First-principles data

[RPBE//rev-vdW-DF2] surface reaction SiH₃CH₃_ads → SiH₂CH₃_ads + H_ads on CoSi(100), Co/Si termination (remark: it probably has a faster way to split): forward activation barrier from the adsorbed reactant = 0.22 eV, transition-state energy referenced to the vapour-phase reactant = -0.30 eV
[DFT (PBEsol)] orthorhombic Pca2₁ HfO₂, (011)-oriented film, ε = +1% (biaxial), monodomain, x1 along the long cell axis, x3 along P referenced to fluorite (remark: not checked against measurements): C11 = 353 GPa, C22 = 384 GPa, C33 = 380 GPa, C23 = 123 GPa, C13 = 101 GPa, C12 = 134 GPa
[PBE0-D3(BJ)//ωB97X-D3(BJ)] ligand redistribution Ga(CH₃)₃(g) + AlH(CH₃)₂(g) → GaH(CH₃)₂(g) + Al(CH₃)₃(g) (remark: not checked against measurements): reaction enthalpy ΔH_r (298 K) = -12.0 kJ mol⁻¹
[r2SCAN meta-GGA] hexagonal Al₃Zr₄ in P6/mmm, #191, zirconium-on-aluminum-site plus aluminum monovacancy pair (remark: not checked against measurements; uses lower magnetic states in which it wasn't relaxed): E_bind (Al vacancy and Zr on Al's site, isolated defects minus complex) = 0.93 eV
[ωB97M-V/SMD//B3LYP-D4] Si nitride Si-N scission by H₃PO₄ (Si(NH₂)₂F-NHSiH₃ cluster, aqueous phase), 2 added explicit waters, c(etchant) = 1 mol/L, along the associative path (remark: this method missed its lab check; in ωB97M-V/SMD it lies below a neighboring minimum, so is no barrier from that side): fourth transition-state free energy with respect to infinitely separated reactants (hydrogen transfer, 25 °C) = -65.0 kJ mol⁻¹, Gibbs free energy of TS5 (H transfer) relative to the separated reactants at 25 °C = -63.9 kJ mol⁻¹
[LAK on r2SCAN geometries] amorphous InGaZnO₄ with a low mass density of 5.53 g cm⁻³, In atom (with a share of the trapped electrons; neighbours O at 2.11, 2.25, 2.34 and 2.50 Å; nearest metal In at 3.25 Å; 2.19 Å from the defect) at an O vacancy (charge 0; the missing O was bonded to 1 In, 1 Ga and 1 Zn; nearest metals Zn at 2.2 Å, In at 2.2 Å, Ga at 2.6 Å, Zn at 3.2 Å and Zn at 3.3 Å) (remark: such values missed their lab check, which had only other elements; a learned potential made the glass; it may ionize in a larger cell): nuclear quadrupole interaction constant C_Q(¹¹⁵In) = -270 MHz, electric field gradient asymmetry parameter = 0.39
[r2SCAN+rVV10//rev-vdW-DF2] the reaction SiCl4* → SiCl3* + Cl* on Ni/Si-terminated NiSi(111) (remark: the same calculation in rev-vdW-DF2 missed its lab check): forward activation barrier from the adsorbed reactant = 0.60 eV, transition-state energy referenced to the vapour-phase reactant = 0.17 eV
[r2SCAN meta-GGA] a-Ga₂O₃, Ga atom (bonded to 5 O; 3.90 Å from the defect) at an O vacancy (charge 0; the missing O was bonded to 2 Ga; nearest metals Ga at 1.3 Å, Ga at 1.6 Å, Ga at 3.0 Å, Ga at 3.5 Å and Ga at 3.7 Å) (remark: not checked against measurements; a learned potential made the glass; includes a lasting rearrangement of the glass; with the core hole its sign may differ): initial-state Ga 1s core-level shift (CLS) from the mean Ga binding energy in the defect-free film = -0.45 eV, initial-state chemical shift of the Ga 1s XPS binding energy from the same atom's defect-free value = -0.14 eV
[harmonic transition-state theory on rev-vdW-DF2] the reaction SiOCH(CH3)2* → CH3CH(CH3)O* + Si* on Si-terminated C54-TiSi2(111) (remark: this method missed its lab check on barriers; the surface itself rearranges): log10 k_b (s⁻¹ per site, unit coverages) at 300 °C = 4.9
[ωB97X-D3(BJ)] gaseous WO2Et2⁻, doublet, anion of: diethyldioxotungsten: W Hirshfeld charge = 0.52 e, partial charge per O atom (Hirshfeld) = -0.49 e, sum of Hirshfeld atomic charges within each ethyl group = -0.27 e, Hirshfeld spin on W = 0.81, Hirshfeld atomic spin population of each O = 0.01, Hirshfeld spin population on each ethyl ligand = 0.08
[B2GP-PLYP-D3(BJ)//ωB97X-D3(BJ)] gaseous MgCl(NMe2), name: chloro(dimethylamido)magnesium (remark: not checked against measurements): VIE = 7.84 eV, adiabatic ionisation energy = 7.58 eV, electron affinity at the fixed neutral geometry = 0.11 eV, adiabatic electron affinity (EA_a) = 0.76 eV, anion vertical detachment energy = 1.46 eV
[ωB97X-D3(BJ)] vapor-phase exchange reaction of HfF₄ with SiH₃N(CH₃)₂ yielding Hf(N(CH₃)₂)F₃ and SiH₃F: internuclear separation of the reacting Hf–F bond in the first reactant = 1.90 Å, Mayer bond order of the reacting Hf-F bond in the first reactant = 0.98, atomic charge of Hf in the first reactant from Hirshfeld population analysis = 1.07 e, internuclear distance of the reacting Si–N bond in the second reactant = 1.72 Å, Mayer bond order (MBO) of the reactive Si–N bond in the second reactant = 1.11, Hirshfeld charge at the Si center of the second reactant = 0.34 e